DFT results

## polar Pca2₁ ZrO2 containing Tb on 12.5% of cation sites together with compensating O-site vacancies on 3.12% of O sites, stress-free, one quasi-random Zr28Tb4O62 cell, single domain, axis 1 the long one and 3 along the polarization as counted from fluorite
DFT (r2SCAN) results
remark: not checked against measurements; a more distorted form of the stress-free polar phase is lower
stiffness matrix element C44: 69 GPa
stiffness matrix element C55: 63 GPa
stiffness matrix element C66: 95 GPa

## polar orthorhombic (Pca21) Hf0.5Zr0.5O2 with Al on 6.25% of the cation sites and P on 6.25% of the cation sites, stress-free, one quasi-random Hf14Zr14Al2P2O64 cell, single domain, axis 1 the long one and 3 along the polarization as counted from fluorite
DFT-LDA results
remark: not checked against measurements
stiffness matrix element C44: 78 GPa
stiffness matrix element C55: 76 GPa
stiffness matrix element C66: 92 GPa